Ca2LaGeN [P4/mmm], (100) surface by r²SCAN => surface energy σ 1.0 J/m2
lanthanum platinum germanide (La2PtGe) [Amm2, no. 38] by r²SCAN => average volume per atom 26 Å³/atom
Er2(SO4)3 [Pbcn, no. 60] by HSE (remark: 4f levels left out) => theoretical E_gap 7.8 eV
magnesium zinc phosphide (Mg2ZnP2) [P3m1, no. 156] by a thermal average over PBEsol's bands (fitted to HSE06's, with spin-orbit coupling) => hole conductivity effective mass (HSE06 bands) 0.438 m0
OsSbSe [P21/c] by r2SCAN+rVV10 => r2SCAN-BTE phonon thermal conductivity at 300 K, maximised over all directions 25.88 W/(m K), increase in lattice thermal conductivity on isotopic purification at 300 K (dispersion-corrected r2SCAN) 3.5 %
LaHCl2 [P6_3/mmc, no. 194] by HSE => theoretical direct gap Eg^dir 5.69 eV
SrZn2O3 [Immm] by an optimally tuned hybrid with spin-orbit coupling => theoretical E_gap 3.7 eV
cesium copper oxide (CsCu3O2) [P-3m1, no. 164], (0001) face by r²SCAN => surface energy σ 0.3 J/m2
intermetallic Fe8Ni [I4/mmm, no. 139] by r²SCAN => E_f 0.0 eV atom⁻¹
intermetallic Sr3MgPd [Cm, no. 8] by r²SCAN => shear modulus 7 GPa, elastic modulus 19 GPa
barium strontium tantalum oxide (BaSrTa2O7) [Immm, no. 71] by HSE => net spin moment 0.0 Bohr magnetons per atom
CuGe12Si16P3 [P1, no. 1] by r²SCAN => bulk modulus K 86 GPa
gallium telluride (Ga2Te3) [Cc, no. 9], temperature: 300 by HSE => lattice thermal conductivity along the c axis at 300 K (BTE, HSE06) 3.47 W/(m K) [lab value: Ga2Te3 (zinc-blende, F-43m): thermal conductivity = 0.5 W/(m K) (polycrystal, approximate, nearly temperature independent, fully dense, with vacancy planes)]
titanium vanadium oxide (TiV2O6) [Cm, no. 8] by Boltzmann equation in r2SCAN+U => proportion of κ_lat due to intermode phonon tunnelling at 300 K (Boltzmann transport, r²SCAN+U) 5.00 %, mode-averaged phonon linewidth normalized by frequency at 300 K in r2SCAN with a Hubbard U correction 2.4 %
Zn2TeSe [R3m] by strained cells' levels (r2SCAN, without spin-orbit coupling) => CBM deformation potential E_def 4.9 eV
In2TeO6 [P321] by r²SCAN => κph,a (300 K, r2SCAN BTE) 8.16 W/(m K), lattice thermal conductivity along the b axis at 300 K (BTE, r2SCAN) 8.16 W/(m K), c-axis κ_lat at 300 K from first-principles Boltzmann transport (r²SCAN) 8.53 W/(m K), phonon MFP at 50% of cumulative κL at 300 K from the Boltzmann transport equation with r2SCAN 96.0 nm, κL (avg., isotopically pure, 300 K, r2SCAN-BTE) 8.34 W/(m K), fractional four-phonon contribution to the inverse lifetime of heat-carrying phonons at 300 K from Boltzmann transport theory at the r2SCAN level 3.0 %
Zn2GeS4 [I-4, no. 82], temperature: 300, grain: 20 by r²SCAN => r2SCAN-BTE phonon thermal conductivity at 300 K, maximised over all directions 11.40 W/(m K), κL (avg., isotopically pure, 300 K, r2SCAN-BTE) 11.58 W/(m K), fractional four-phonon contribution to the inverse lifetime of heat-carrying phonons at 300 K from Boltzmann transport theory at the r2SCAN level 6.4 %, phonon MFP at 50% of cumulative κL at 300 K from the Boltzmann transport equation with r2SCAN 146.5 nm, κph,a (300 K, r2SCAN BTE) 11.40 W/(m K), lattice thermal conductivity along the b axis at 300 K (BTE, r2SCAN) 11.40 W/(m K)
GeAsS [P-1, no. 2] by r2SCAN+rVV10 => shear modulus 14 GPa, elastic modulus 36 GPa
zinc manganese telluride (ZnMn2Te4) [Fd-3m, no. 227] by r²SCAN => shear modulus 16 GPa, elastic modulus 43 GPa
yttrium copper arsenide (YCuAs2) [P4/nmm, no. 129], (1 0 2) face by r²SCAN => surface energy σ 0.9 J/m2
strontium palladium antimonide (SrPd4Sb2) [P4_2/mnm, no. 136] by r2SCAN, with independent particles => extinction coefficient k of the film at 365 nm 1.87, index of refraction of the film at 365 nm 1.71
intermetallic TaNiPt2 [I4/mmm, no. 139] by r²SCAN => mass per unit volume 18.08 g/cm³, decomposition energy (negative if stable) 13 meV per atom, cohesive energy 6.65 eV atom⁻¹, Fermi-level density of states 0.39 per eV per atom
mercury cadmium telluride (HgCd2Te3) [Cmc2_1, no. 36] by HSE => theoretical direct gap Eg^dir 1.06 eV
chalcopyrite CdSiAs2 [I-42d] by Meep, on r2SCAN+rVV10 with the gap of HSE06 => wire-grid polarizer extinction ratio at 193 nm 20.8 dB, wire-grid transmittance T at λ = 193 nm 34 %
bismuth nickel oxide (Bi2NiO6) [P4_2/mnm, no. 136] by Boltzmann equation in r2SCAN+U => proportion of κ_lat due to intermode phonon tunnelling at 300 K (Boltzmann transport, r²SCAN+U) 2.55 %, mean relative phonon linewidth at 300 K (BTE, r2SCAN+U) 1.34 %
ordered CdSe0.5S0.5 [P3m1, no. 156] by HSE => net spin moment 0.0 Bohr magnetons per atom
Zn4Se3S [I-42m], temperature: 600, bands: hse06, carriers: holes, doping: 19 by phonons at Γ and the response to a field (r2SCAN+rVV10) => static dielectric constant used in AMSET 9.1, effective polar optical phonon energy 34 meV
Mg2MnSnO6 [R3] by r²SCAN => mass per unit volume 5.07 g/cm³, decomposition energy (negative if stable) 35 meV per atom, cohesive energy 5.06 eV atom⁻¹
Ti3GaC4 [Pm-3m] by linear response in r2SCAN => electron-phonon coupling strength 0.41
lithium vanadium oxide (Li4V7O12) [C2/m, no. 12] by r2SCAN+U, with HSE06's ε∞ => max. Gamma-point phonon frequency (incl. LO/TO splitting) 720 cm-1, largest principal refractive index 2.37
cobalt zinc silicide (Co2ZnSi) [Fm-3m, no. 225], (1 1 0) face by r²SCAN => workfunction 5.0 eV
copper indium selenide (CuIn3Se5) [P1, no. 1], (1 1 0) face by r2SCAN+rVV10 => surface energy σ 0.6 J/m2